Formula, Case, Theory, Remark, ¹¹⁵In nuclear quadrupole coupling constant (C_Q) [MHz], η (EFG)
amorphous InGaZnO4 (a-InGaZnO4), "In atom (bonded to 5 O; 3.50 Å from the defect) at interstitial H (charge -1; as H on metal; nearest metals Ga at 1.5 Å, Zn at 2.3 Å, Ga at 2.5 Å, Ga at 2.9 Å and Zn at 3.0 Å)", r2SCAN, "such values missed their lab check, which had only other elements; a learned potential made the glass; the structure isn't a minimum in HSE06; usually not the lowest form at this charge", 206, 0.57